trigonal Cu3 P2 Y1 (No. 164) by HSE06 hybrid DFT -> bulk modulus B 114 GPa
rhombohedral La6 Mo1 O12 (No. 148) by PET-OMat-S (machine-learned potential) -> bulk modulus B 120 GPa
tetragonal Bi1 Ca4 Cl1 Se2 (No. 139) by MACE-MPA-0 (machine-learned potential) -> bulk modulus B 39 GPa
tetragonal Nb1 Si2 Ta1 Y2 (No. 115) by HSE03 -> bulk modulus B 111 GPa
Na4CaBi2 (R-3m) by PET-MAD-S 1.6 (machine-learned potential) -> bulk modulus B 23 GPa
tetragonal Co1 Ni1 Pd2 (No. 139) by DFT-LDA -> bulk modulus B 235 GPa
simple cubic elemental bismuth by rev-vdW-DF2 -> bulk modulus B 45 GPa; vs observed: Bi (R-3m): bulk modulus = 31.6 GPa
tetragonal As1 Br2 Cl1 Sr3 (No. 123) by r2SCAN meta-GGA -> bulk modulus B 33 GPa
TiTa2NiAl8 (Pmm2) by PET-OMat-S (machine-learned potential) -> bulk modulus B 122 GPa
triclinic C6H28N6S6Ge2 (No. 2) by MACE-MPA-0 (machine-learned potential) -> bulk modulus B 15 GPa
orthorhombic Cd1 Hg4 S2 Se3 (No. 44) by PET-MAD-S 1.6 (machine-learned potential) -> bulk modulus B 49 GPa
rhombohedral Lu6MoO12 (R-3) by PBEsol0 -> bulk modulus B 171 GPa